Computed values

Formula	Space group	System	Theory	Remark	Result
addition of H2O to aqueous [Ge(H3SiO4)2(OH)2] with loss of H⁺ to form [Ge(H3SiO4)2(OH)3]⁻	-	ligand, in any protonation state: silicate	ωB97M-V/SMD//B3LYP-D4 with no outer waters and a literature proton hydration energy	this method missed its lab check; the method's mean absolute error on like measurements is 4.1 log units	pKa at 25 °C 5.5; standard Gibbs energy of reaction at 25 °C 31.5 kJ/mol
clean Ge(111)-2x2, adatom model	-	reaction SnH4(g) → SnH3* + H* (dissociative adsorption; SnH3 goes to the Ge rest atom and H to the Ge adatom) at an adatom and the nearest rest atom (bare Ge and bare Ge), surface cell area 1.66 nm²	HSE06-D3(BJ)//r2SCAN+rVV10	not checked against measurements	adsorption energy before reaction (negative if bound) -0.46 eV; reaction energy (from the separated reactants to the product) -1.52 eV
reaction Co(CH2CHCH2)(CO)3* → Co(CO)3* + CH2CHCH2* on the Co/Si termination of CoSi(100) precovered by N(CH3)2 at 2.6 per nm²	-	1.56 nm² surface supercell	harmonic transition-state theory on RPBE//rev-vdW-DF2	the path may rise further; only an estimate, as no saddle converged; may be too fast, as any rise to the separated fragments isn't counted; further bonds break past the saddle	log10 of the reaction probability per collision from the gas (300 °C, if the layer doesn't block it) -14.9
(10-14)-oriented MnCl2 surface	-	reaction Mn* + 2 Cl* + 2 CH3SH(g) → Mn vacancy + Mn(SCH3)2(g) + 2 HCl(g) at a top Mn atom (originally bonded to 5 Cl), surface unit cell of 1.58 nm²	RPBE//r2SCAN+rVV10	r2SCAN+rVV10 missed its lab check on which materials etch	overall reaction energy per atom removed 2.42 eV
TiSi2	Cmcm	C49 structure, axes a < c < b, in shear on (010) along [001], other stresses relaxed	GGA-PBEsol	-	true shear stress (at 18.5% shear strain) 16.8 GPa; true shear stress (at 21% shear strain) 16.3 GPa
InGaZnO4 in a low-density amorphous state at 5.24 g/cm³	-	O atom (bonded to 1 In, 1 Ga and 1 Zn; 3.82 Å from the defect) at an O vacancy (charge +2; the missing O was bonded to 1 In and 2 Ga; nearest metals Ga at 2.0 Å, In at 2.6 Å, Zn at 2.8 Å, Ga at 2.8 Å and Ga at 3.2 Å)	r²SCAN	such values missed their lab check; a learned potential made the glass; includes a lasting rearrangement of the glass	quadrupole coupling C_Q of ¹⁷O 5.16 MHz; field-gradient asymmetry η 0.28
a-SiO2 with OH coverage of 4.1 nm⁻²	-	C atom (in C2H8NSi; bonded to 3 H and C) of the adsorbed product of the step O-SiH2(NEt2)* → O-SiH2(NHEt)* + CH2=CH2 (earlier: SiH2(NEt2)2 binds at O-H and loses NEt2 as HNEt2), θ = 0.69 nm⁻²	HSE06 ΔSCF on r2SCAN+rVV10 geometries	its lab check passed, but had no case like this; one small patch, and a learned potential made the glass; the surface is metastable, as it has a lower form; the product may have lower forms	core-level C 1s binding energy (from the vacuum level of the adsorbate-free surface, calibrated to one measured line) 290.16 eV
amorphous 10:1:1 indium-gallium-zinc oxide	-	O atom (bonded to 2 In and 1 Ga; 2.71 Å from the defect) at an O vacancy with one H 2.5 Å away (charge -1; as H on metal; the missing O was bonded to 3 In and 1 Ga; the metals nearest to the vacant site are Ga at 1.6 Å, In at 2.1 Å, In at 2.2 Å, In at 2.4 Å and In at 3.6 Å)	HSE06 on r2SCAN geometries	such values missed their lab check; a learned potential made the glass; the structure isn't a minimum in HSE06; metals trap two of the electrons, and in HSE06 such forms are almost never as stable as charge +1	quadrupole coupling C_Q of ¹⁷O 3.84 MHz
gas-phase reaction of Al(N(CH3)2)3 with atomic oxygen to form Al(CH3NCH2)(N(CH3)2)2 and OH	-	-	transition-state theory with Eckart tunneling on ωB97M-V//ωB97X-D3(BJ)	in ωB97M-V at 300 °C it's limited by collisions, so only an upper bound; overstated, as the saddle lies below the reactants; the pair may be trapped as a complex	log10 of the rate constant in cm³ molecule⁻¹ s⁻¹ (100 °C, high-pressure limit) -9.2; log10 of the rate constant in cm³ molecule⁻¹ s⁻¹ (200 °C, high-pressure limit) -9.2; log10 of the rate constant in cm³ molecule⁻¹ s⁻¹ (300 °C, high-pressure limit) -9.1; log10 of the rate constant in cm³ molecule⁻¹ s⁻¹ (400 °C, high-pressure limit) -9.1
Na at the Cu/β-Si3N4 coincidence phase boundary, (111) plane of Cu against (0001) plane of β-Si3N4	-	0.50 nm² of interface per solute atom, surface cell ratio 9:1, relative rotation 0°, residual Si3N4 strain -0.3% / -0.3%	RPBE	not checked against measurements; an idealized interface, with no sites tried inside the Si3N4	segregation energy from a substitutional site in bulk Cu (negative if bound) (most stable site) -1.35 eV
AlN(0001), with three F for every four top Al atoms	-	surface F atom (bonded to Al, and to Mo of the adsorbate; 0.1 Å below the adsorbate-free surface's top heavy atom) beside intact adsorbed MoO2Cl2, coverage 1.00 per nm²	PBEsol ΔSCF on r2SCAN+rVV10 geometries	its lab check passed, but had no case like this; the slab has an unscreened polarization field; the slab's own field lowers the top's lines by roughly 0.55 eV against the substrate's; a bond of the surface opens	core-level F 1s binding energy (from the vacuum level of the adsorbate-free surface, calibrated to one measured line) 691.72 eV
zinc-blende GaP	F-43m	O on P's site next to Si on Ga's site, charge -1, spin 1/2, about C1 symmetry, nucleus: Ga with 4 P at 2.37 to 2.39 Å, 7.09 Å from the atom with the most spin	HSE	this charge is never the stable one	net spin on the atom (in its Voronoi cell) 0.039 electrons; net s spin on the atom (in its PAW sphere) 0.014 electrons; net p spin on the atom (in its PAW sphere) 0.014 electrons; net d spin on the atom (in its PAW sphere) 0.003 electrons
reaction Hacac* → acac* + H* on Al/Cu-terminated θ-CuAl2(101)	-	Hacac: acetylacetone (enol), acac: acetylacetonate	RPBE//rev-vdW-DF2	not checked against measurements	reaction energy (each species adsorbed separately) -1.35 eV
IrO2	P4_2/mnm	vacancy-mediated manganese diffusion, substituting for Ir, as a complex with a vacant Ir site	RPBE on r2SCAN geometries	not checked against measurements; a saddle isn't fully relaxed; a lower path may be missing; activation energies built on it missed their lab check	migration barrier (in all three dimensions) 3.82 eV; top of the highest hop in which the guest moves (above the lowest guest-vacancy pair) 2.35 eV
F adatom on freestanding monolayer 2H-WS2 under 4% biaxial tensile strain	-	-	r2SCAN+rVV10	not checked against measurements	binding energy of the free neutral atom to the sheet (positive if bound) 1.37 eV
Ge-S bond breaking by H2O in the water-solvated GeH2(OH)-SGeH3 cluster model of GeS2	-	pure water, 3 explicit water molecules added, associative alternative to the lowest pathway identified	LC-ωPBE-D3(BJ)/SMD//B3LYP-D4	this method missed its lab check; rough, as a constrained structure stands in for a saddle	Gibbs energy barrier at 25 °C (largest rise from the reactants or any minimum reached first) 97.0 kJ/mol